Calculated properties

bare Ir(111) surface, surface Ir atom (bonded to 9 Ir, and to C of the adsorbate; 0.1 Å above the adsorbate-free surface's top heavy atom; one of 2 alike) beside intact adsorbed RuCp2, coverage 0.98 per nm² by r²SCAN+rVV10 (remark: partly dissociated, with a bond stretched by over 18%; at best metastable, as a reacted form is lower) → shortest bond length Ir-Ir 2.67 Å, longest bond length Ir-Ir 2.81 Å, bond length Ir-C (to the adsorbate) 2.10 Å